Calculated properties

r2SCAN+rVV10 gives the neutral point defect V$_\text{Ti}$ in β-titanium trichloride (24-atom simulation cell, Ti-rich chemical potentials) (remark: doubtful: it includes the strain energy of another functional's geometry) a formation enthalpy of 3.01 eV.
PBE predicts that the (010) surface of PtNiSi2 [Pmc21] (11.7 Å film) has a mean NN distance of 2.336 Å, a vertical distance between the film's topmost and bottommost nuclei of 10.42 Å and a shortest interatomic contact of 2.287 Å.
PBEsol gives the point defect As$_\text{S}$ (next to 1 Be and 3 Zn) in Mg$_2$BeZn$_2$S$_5$ [R3m] (1 of 20 replaced) a substitution energy E$_{sub}$ of 2.75 eV.
EAM (force field) predicts that MoW$_2$Al [Imm2] has a bulk modulus K of 236 GPa.